Computed values

r²SCAN run on Ga2Au2Ba [I4/mmm, tetragonal], +1.5% uniaxial strain along [001] (remark: without LO-TO splitting) finished: highest zone-center phonon = 161 cm⁻¹